We ran ωB97X-D3(BJ) on gaseous SnF4(thf)⁺ (doublet, in loosely held pieces, cation of: tetrafluoro(tetrahydrofuran)tin) and found that its ZPVE is 3.363 eV.